DFT results

* In2GaSb3 (P3m1, trigonal): GGA-PBEsol theoretical density 5.642 g cm⁻³, average nearest-neighbor distance 2.734 Å, a 4.515 Å, lattice parameter c 11.08 Å, average distance from the Sb site to its 4 nearest neighbors 2.768 Å
* ScCoGe (Pnma, orthorhombic): GGA-PBE highest spin moment of any atom 0.000 μB
* Si2SeCTe5 (P3m1, trigonal): optB88-vdW (remark: doubtful) density of states within about 0.2 eV of the Fermi energy 0.154 states/eV per atom
* PdHgP4 (Pc, monoclinic): GGA-PBEsol V/N 18.1 Å^3/atom